formula  symmetry  case  method  remark  result
Au₇Ni  Fm3̄m, cubic  Pd incorporated on the Au sublattice (Pd_{Au}) (next to 10 Au and 2 Ni), substituted fraction x = 1/28  r2SCAN  -  substitutional energy -0.33 eV
ScBa₃O  Pm3̄m, cubic  -  vdW-DF  -  isotropic Poisson ratio (VRH) 0.356; longitudinal sound speed in the polycrystalline material 3.187 km/s; polycrystalline shear wave velocity 1.509 km/s; elastic-constant Debye temperature T_D 153.4 K
NbIrCo4  F-43m  neutral Ir-on-Co antisite, 24-atom cell, from the pure elements  PBEsol  -  formation energy E_f 0.42 eV
GaAg₃Sr  I4mm, tetragonal  -  PBEsol  -  incompressibility 65 GPa
lanthanum zirconate  Fd3̄m, cubic  Si incorporated on the O sublattice (Si_{O}) (next to 4 La), substituted fraction x = 1/28  r2SCAN+rVV10  -  substitutional energy 11.73 eV
Zr₂HfS₆(112̄0) surface  P3̄m1, trigonal  7.0 Å thick  r2SCAN  -  E_vac − E_VBM 6.07 eV
Cd₂BeO₃  Cmc2₁, orthorhombic  Hg incorporated on the Cd sublattice (Hg_{Cd}), substituted fraction x = 1/16  GW (G0W0@r2SCAN)  -  calculated widest band gap in the vicinity of the Fermi level 1.694 eV; calculated occupied-unoccupied gap 1.694 eV
CoCdOS(1 0 1) surface  P4/nmm, tetragonal  10.2 Å thick  PBEsol+DMFT  -  largest screened d-shell local moment in the paramagnetic phase 2.753 Bohr magnetons; instantaneous d-shell moment (maximum over sites) 2.796 Bohr magnetons
Ga₂Au₈Sc(0 0 1) surface  C2/m, monoclinic  19.4 Å thick  PBEsol  -  near-Fermi-level density of states (DOS, window half-width ≈ 0.2 eV) 0.292 states/eV per atom
Zn₃Au₄Pd₂Mg₃  Imm2, orthorhombic  -  HSE06  -  calculated VBM–CBM gap 0.00 eV
bismuth dioxide  P1̄, triclinic  Re incorporated on the Bi sublattice (Re_{Bi}) (6-fold site), substituted fraction x = 1/12  DD-PBE0  -  calculated occupied-unoccupied gap 1.147 eV
Pb₂In₂KCs  P4mm, tetragonal  Ca incorporated on the K sublattice (Ca_{K}), substituted fraction x = 1/4  r2SCAN+SOC  doubtful  near-Fermi-level density of states (DOS, window half-width ≈ 0.4 eV) 0.218 states/eV per atom